Calculated properties

The N_O–Ti_Hf complex in monoclinic hafnia (P21/c) (charge 0, spin 1/2, on the O site with 3 Hf at a mean 2.08 Å, about C1 symmetry, nucleus: Hf with 6 O at 2.04 to 2.24 Å and 1 N at 2.16 Å, 2.16 Å from the atom with the most spin) was studied in PBEsol on HSE06 geometries (remark: hardly checked against measurements for such a metal; this charge is never the stable one; the isotropic part lacks core polarization), where its isotropic hyperfine coupling constant of ¹⁷⁷Hf equals -15.1 MHz and its ¹⁷⁷Hf anisotropic hyperfine parameter b (A∥ = a + 2b) equals 1.08 MHz.
I migration by the interstitial mechanism in Ti2N (P42/mnm) was studied in PBEsol on rescaled r²SCAN geometries (remark: not checked against measurements; the lowest interstitial has a host atom off its site, which may take a high barrier to reach; in the undisturbed crystal it would dissolve less, bind to vacancies more strongly and perhaps move faster; the small cell strains the interstitial, raising its energy; the small cell strains the saddle, raising its energy; reaching this path from the most stable site may cost more), where its diffusion barrier along [001] without ZPE correction equals 0.48 eV and its energy barrier for [001] diffusion with zero-point vibrational energy from r2SCAN equals 0.47 eV.
Within PBEsol on HSE06 geometries, the Y_Zr–H_i complex in ordered Hf0.5Zr0.5O2 (Pc) (polar orthorhombic phase, Hf and Zr in alternate (001) planes, charge -1, spin 1/2, about C1 symmetry, nucleus: Hf with 7 O at 2.04 to 2.28 Å and 1 H at 2.40 Å, 3.38 Å from the atom with the most spin) (remark: hardly checked against measurements for such a metal; this charge is never the stable one; the isotropic part lacks core polarization) is found to have an isotropic hyperfine coupling constant of ¹⁷⁷Hf of -6.11 MHz and a ¹⁷⁷Hf anisotropic hyperfine parameter b (A∥ = a + 2b) of 1.18 MHz.
Within r²SCAN on HSE06 geometries, the C_N–Si_N complex in β-silicon nitride (P63/m) (charge +1, spin 1/2, on the N site with 3 Si at a mean 1.73 Å and the N site with 3 Si at a mean 1.73 Å, about C1 symmetry, nucleus: Si with 3 N at 1.73 to 1.76 Å and 1 C at 1.86 Å, 2.88 Å from the atom with the most spin) (remark: this charge is never the stable one; the isotropic part lacks core polarization) is found to have a Si-29 contact hyperfine constant of -24.1 MHz and a silicon-29 dipolar hyperfine coupling constant (A∥ − A_iso)/2 of -1.49 MHz.
Co on Ge's site in rutile GeO2 (P42/mnm) (net spin 0 μB at charge -1 and 1 μB at charge -2, in a metastable form at charge -2) was studied in DD-r²SCAN (remark: a lower electronic state was found; such values missed their lab check), where its structural relaxation energy of the q = -1 state from the atomic positions of the q = -2 state equals 1.22 eV, its Huang–Rhys factor on the q = -1 potential energy surface, starting from the q = -2 structure equals 17, its effective phonon frequency ħΩ for charge state -1 in the -1/-2 configuration coordinate diagram equals 69 meV, its structural relaxation energy of the q = -2 state from the atomic positions of the q = -1 state equals 1.22 eV, its Huang–Rhys factor on the q = -2 potential energy surface, starting from the q = -1 structure equals 17 and its effective phonon frequency ħΩ for charge state -2 in the -1/-2 configuration coordinate diagram equals 65 meV.
Within r²SCAN+rVV10, the etch step (*O)3SiF + H2O(g) → (*O)2SiF(OH) + *OH (H2O breaking the Si-O back bond) on NH2-terminated α-cristobalite SiO2(101) at 4.9 NH2 nm⁻² (1.63 nm² cell) (remark: the surface is metastable, as it has a lower form; charges from the smooth valence density) is found to have a Bader charge QB (reacting Si, TS) of 3.26 e and a Bader charge QB (reacting H, TS) of 0.65 e.
The reaction Ga(CH3)3(g) → Ga(CH3)2* + CH3* (dissociative adsorption; Ga(CH3)2 goes to the N atom and CH3 to the Ga atom) at two bonded surface atoms (bare Ga and bare N) on clean (10-10) face of GaN in which one scandium atom occupies the nearest like surface site sharing no bond with the reaction site (1.32 nm² cell) was studied in rev-vdW-DF2//r²SCAN+rVV10 (remark: not checked against measurements), where its E_ads before reaction (negative = bound) equals -1.70 eV and its reaction energy ΔE, separated reactants → product equals -2.26 eV.
Within harmonic transition-state theory on optB88-vdW//rev-vdW-DF2, the Zr(C2H4)Cl3* → ZrCl3* + C2H4* step on Al-terminated D0₂₃ ZrAl3(110) (remark: the same calculation in rev-vdW-DF2 missed its lab check on barriers) is found to have a log10(k1/s⁻¹), forward step, T = 200 °C of 1.5, a log10(k1/s⁻¹), forward step, T = 300 °C of 3.5, a log10(k1/s⁻¹), forward step, T = 400 °C of 5.0 and a log10 of the reverse reaction rate per site in s⁻¹ at unit coverages and 300 °C of 7.3.
Y_Ga in luzonite-type Ga0.75Al0.25As (an ordered alloy, with the pure elements as reservoirs) was studied in HSE06 (remark: a hybrid suits this metal reservoir poorly; not checked against measurements), where its ΔHf (EF = E_VBM + Eg/2) equals -0.39 eV, its equilibrium charge state for a mid-gap Fermi level equals 0.00 e and its E_form at the VBM (q = 0) equals -0.39 eV.
Within transition-state theory on rev-vdW-DF2//r²SCAN+rVV10, the reaction O-ZrCl3* + H2O → O-ZrCl2(OH)* + HCl (co-reactant's ligand exchange; following O-H* + ZrCl4 → O-ZrCl3* + HCl; the grafted Zr is bonded to one O and two OH of the surface) on hydroxylated α-Al2O3(0001), with 15.3 bridging OH per nm² (1.37 nm² cell) (remark: r2SCAN+rVV10 missed its lab check on barriers; the products lie above the transition state) is found to have a base-10 logarithm of the forward reaction rate (s⁻¹ per vacant site) for the gaseous reactant at 1 Torr and 100 °C of 3.9, a base-10 logarithm of the forward reaction rate (s⁻¹ per vacant site) for the gaseous reactant at 1 Torr and 200 °C of 3.8, a base-10 logarithm of the forward reaction rate (s⁻¹ per vacant site) for the gaseous reactant at 1 Torr and 300 °C of 3.7, a base-10 logarithm of the forward reaction rate (s⁻¹ per vacant site) for the gaseous reactant at 1 Torr and 400 °C of 3.7, a log10 surface reaction rate constant (s⁻¹, from the adsorbed state, 100 °C) of 5.0 and a log10 surface reaction rate constant (s⁻¹, from the adsorbed state, 200 °C) of 6.8.
the second activated complex formed as water breaks the Si–N bond of SiF3-NHBH2 (a cluster mimicking SiBN) in an aqueous medium (3 further explicit waters, in pure water, associative path; at this point: 3 H transfers) was studied in B3LYP-D4/C-PCM, where its Si–N(leaving group) distance equals 1.836 Å and its absolute value of the imaginary frequency equals 961 1/cm.
Within LDA on r²SCAN+rVV10 geometries, a short-circuited Mo(110)/Hf0.5Zr0.5O2(001)/Mo(110) capacitor with a polar Pca2_1 film (8 cation planes thick, ordered alloy, bcc Mo strained to fit the film, abrupt single-domain model, polarization counted from cubic fluorite, with W in place of the metal of the electrode's first plane at its top interface) (remark: not checked against measurements; such voltages were far off in lab checks, mostly with the wrong sign) is found to have a V_built-in (top-electrode minus bottom-electrode electron barrier, zero electric displacement) of 0.16 V.
Within r²SCAN+rVV10, strontium and tin co-doped AlN, hexagonal BN-like polymorph with planarity enforced, 12.5% and 12.5% of cation sites respectively (stress-free, one quasi-random Al36Sr6Sn6N48 cell) is found to have an effective coordination number of N of 4.0 and an average bond distance of N to its bonded neighbors of 1.991 Å.
Within harmonic transition-state theory on optB88-vdW//rev-vdW-DF2, the reaction Al(C2H5)2(EtCp)* → Al(C2H5)(EtCp)* + C2H5* on Al-terminated NiAl(100) (remark: the same calculation in rev-vdW-DF2 missed its lab check on barriers; an adsorbate's ring lies on the surface, and has nearly left its metal) is found to have a log10(k1/s⁻¹), forward step, T = 200 °C of 7.5, a log10(k1/s⁻¹), forward step, T = 300 °C of 8.5, a log10(k1/s⁻¹), forward step, T = 400 °C of 9.2 and a log10 of the reverse reaction rate per site in s⁻¹ at unit coverages and 300 °C of 4.3.
Within r2SCAN, Sb-for-Si substitutional defect at the coincidence heterointerface between C54 TiSi2(001) and bcc Ta(110) (substituting for Si 3.1 Å from the interface plane, one solute atom per 1.18 nm², matched at 6:15 surface cells, rotated by 10.7°, Ta strained by 1.6% and 0.2%, with a the shortest axis and c the longest) (remark: not checked against measurements; an idealized interface, with no sites tried inside the Ta) is found to have an energy of the segregated solute minus that of the solute on a substitutional site in bulk TiSi2 of -0.43 eV.
The etch step *Ta + *OH + HBr(g) → *Ta-Br + H2O(g) (HBr turning OH into H2O) on amorphous Ta2O5 surface with a coverage of 4.7 OH/nm² (at a site with one Ta that starts bonded to O at 1.86, O at 1.90, O at 1.93, O at 1.97, O at 2.16 and O at 2.17 Å, 1.27 nm² cell) was studied in r²SCAN+rVV10 (remark: not checked against measurements; a barrierless path may exist; a higher saddle may lie on the way; one patch of a glass that a learned potential made; the saddle covers only a later part of the step; the surface is metastable, as it has a lower form), where its forward barrier from the starting geometry of the path equals 0.42 eV and its relative TS energy (separated reactants = 0) equals -0.43 eV.
the 180° DW on (11-20) in wurtzite-type AgI (the armchair inversion boundary, at +3% biaxial strain across the polar axis) was studied in LDA on r²SCAN+rVV10 geometries (remark: not checked against measurements; the functionals may have ended in unlike forms of the wall), where its DW energy equals 31 mJ/m².
The band of the antisymmetric deformation of CH3 bonded to N (mixed with the umbrella of CH3 bonded to N; the lower in wavenumber of 2 such; 4 modes per cell) at the reacting site after the step Ta(NMe2)5 → Ta(NMe2)4* + NMe2* on bare Ru(0001) surface (1.0 nm² cell) was studied in PBEsol (remark: not checked against measurements; another conformer than in r2SCAN+rVV10; the product may have lower forms), where its out-of-plane IR intensity per cell equals 0.4 km/mol.
Within r2SCAN, interstitial H near the interface of SiO2 on relaxed Si0.25Ge0.75(001) (8.7 Å into the Si0.25Ge0.75 from interface 1, bonded to 1 Ge + 1 Si at charge +1, bonded to 1 Si at charge -1) (remark: one site in one model; shallow levels aren't counted; its depth differs with its charge) is found to have an equilibrium charge state with EF = E_VBM of Si0.25Ge0.75 of 1 e and a stable charge state at the CBM of Si0.25Ge0.75 of -1 e.
A C atom (bonded to 3 H and N; one of 8 alike) of intact adsorbed Ti(NMe2)4 on bare C54-phase TiSi2(001) (coverage 0.64 per nm²) was studied in RPBE ΔSCF on r²SCAN+rVV10 geometries (remark: not checked against measurements; the thin slab distorts; the surface is metastable, as it has a lower form; partly dissociated, with a bond stretched by over 18%), where its core-level C 1s binding-energy shift (relative to C bonded to 3 H and N in gaseous Ti(NMe2)4, a mean over 8 such atoms, after adding the adsorbate-free surface's work function) equals -1.65 eV.
Within r2SCAN, an In atom (bonded to 6 O; 3.88 Å from the defect) at an O vacancy holding two H (charge +2; as one H on metal and a hydroxyl; the missing O was bonded to 1 In and 2 Zn; nearest metals Zn at 1.9 Å, Zn at 2.0 Å, In at 2.1 Å, In at 3.3 Å and Ga at 3.4 Å) in amorphous indium gallium zinc oxide with an atomic ratio of In:Ga:Zn = 3:1:2 (remark: such values missed their lab check, which had only other elements; a learned potential made the glass) is found to have an indium-115 quadrupolar coupling C_Q of -113 MHz and an electric field gradient asymmetry parameter of 0.51.
Within binary-encounter-Bethe (BEB) theory on G0W0 levels//ωB97X-D3(BJ), gaseous HOF (name: hypofluorous acid) (remark: not checked against measurements) is found to have an electron-impact ionization rate constant (Maxwellian EEDF, Te = 2 eV) of 1.4e-17 m³/s, an electron-impact ionization rate constant (Maxwellian EEDF, Te = 3 eV) of 1.9e-16 m³/s, an electron-impact ionization rate constant (Maxwellian EEDF, Te = 5 eV) of 1.9e-15 m³/s and an electron-impact ionization rate constant (Maxwellian EEDF, Te = 10 eV) of 1.4e-14 m³/s.
Within r²SCAN on r²SCAN+rVV10 geometries, an O atom (bonded to 3 Pd of the surface) of reacted O3 (split into O2 (on Pd) and O (on Pd)) on pristine Pd(111) (coverage 0.95 per nm²) (remark: other products may be lower) is found to have a net Bader charge of the oxygen atom in the ground state of -0.70 e, a Bader charge of O with the core hole (hole charge included) of -0.61 e and an increase in the adsorbate's Bader electron population with the core hole (an overestimate of the charge transfer) of 0.92.
Within HSE06, Na_Al in AlN (aluminum nitride) (charge -1, spin 1/2, about Cs symmetry, nucleus: N with 4 Al at 1.88 to 1.90 Å, 2.83 Å from the atom with the most spin, mean of 2 alike) is found to have a ¹⁴N A-tensor eigenvalue of smallest magnitude of 0.91 MHz, a principal component of A(¹⁴N) with the second-largest magnitude of 0.92 MHz, a largest-magnitude principal value of the ¹⁴N hyperfine tensor of 9.04 MHz and a core spin-polarisation contribution to the ¹⁴N Fermi contact term of -2.54 MHz.
Within r²SCAN on HSE06 geometries, technetium incorporated on the zinc sublattice in zinc oxide (ZnO) (charge +3, spin 1, about C3v symmetry, nucleus: O with 1 Tc at 1.98 Å and 3 Zn at 2.09 Å, 1.98 Å from the atom with the most spin) (remark: in a test radical the isotropic part was over 25% off the all-electron value) is found to have a ¹⁷O isotropic hyperfine coupling constant of -8.62 MHz and an electron–nuclear dipolar coupling constant T for ¹⁷O (A∥ = A_iso + 2T) of 4.61 MHz.
a bilayer of WSiGeN4 (N-Ge-N-W-N-Si-N from the bottom) on WSiGeN4 (N-Si-N-W-N-Ge-N from the bottom) midway between AbBcBbA BaAcAaB and AbBcBbA CbBaBbC stacking (sites lettered from the bottom, anions in capitals) was studied in optB86b-vdW (remark: not checked against measurements), where its E − E(AbBcBbA BaAcAaB) equals 28.81 meV per unit cell and its spacing of the atomic planes bounding the van der Waals gap equals 2.978 Å.
The reaction Hf(C2H5)* + 3 F* → Hf vacancy + HfF3(C2H5)(g) at a top Hf atom (originally bonded to 6 F) on HfOF2 in amorphous form (1.39 nm² cell) was studied in rev-vdW-DF2//r²SCAN+rVV10 (remark: not checked against measurements; a state may be metastable; one site of one small amorphous model), where its etch product desorption energy equals 2.17 eV.
surface-bound SiF4 on (210)-oriented HfSi (silicon termination, axial lengths b < c < a) was studied in RPBE//rev-vdW-DF2 (remark: the same calculation in rev-vdW-DF2 missed its lab check), where its E_ads (negative if bound) equals 0.08 eV and its E_f [HF(g)/SiH4(g)/H2(g) reference] equals -4.55 eV.
Within r²SCAN+rVV10, one Pt adatom on graphene stretched biaxially by 1.5% is found to have a shortest adatom–C bond length at the saddle point of the hop with the lowest activation energy of 2.01 Å, a height above the topmost atom of the clean surface at the saddle point of the lowest-barrier hop of 2.10 Å, a Bader charge at the transition state for the most favourable hop of 0.05 e and an absolute Hirshfeld spin moment of the adatom at the saddle point of the easiest hop of 0.00 μ_B.
Within r²SCAN with half a core hole, an O atom (of a hydroxyl; neighbours Ga at 1.91 Å (which has 5 O), In at 2.16 Å (6 O); H at 0.979 Å; 0.98 Å from the defect) at interstitial H (charge +1; as a hydroxyl; nearest metals Ga at 2.4 Å, Ga at 2.7 Å, In at 2.7 Å, Zn at 2.8 Å and Ga at 2.9 Å) in amorphous indium gallium zinc oxide with an atomic ratio of In:Ga:Zn = 2:3:1 (remark: such values missed their lab check; a learned potential made the glass) is found to have a ΔE_onset (O K-edge XAS, relative to the same atom without the defect) of 2.15 eV and an O K-edge NEXAFS centroid shift referenced to the same atom without the defect of 1.31 eV.
interstitial H near the interface of amorphous Al2O3 on β-Ga2O3(-201) (0.2 Å into the β-Ga2O3 from interface 1, bonded to 1 O at charge +1, bonded to 3 Al at charge -1) was studied in HSE06 (remark: one site in one model; this method missed its lab check), where its A_iso(1H) of the atom with the highest spin population, q = 0 equals 843.2 MHz.
Within PBE0-D3(BJ)/SMD//B3LYP-D4, H3PO4 attack on a Cd(OH)(H2O)2-SeH cluster representing CdSe with Cd–Se bond rupture in aqueous medium (3 further explicit waters, etchant at 1 mol/L, direct path with no adduct) (remark: this method missed its lab check; the change with temperature is unreliable; the metal has fewer neighbors than in many solids, so may react far more easily than its film; the metal may hold too few waters; ωB97M-V's barriers on metals are below measured ones) is found to have a log10 of the Eyring rate constant per bond (s⁻¹) at 80 °C and 1 M etchant of 4.5 and a log10 of the Eyring rate constant per bond (s⁻¹) at 160 °C and 1 M etchant of 6.3.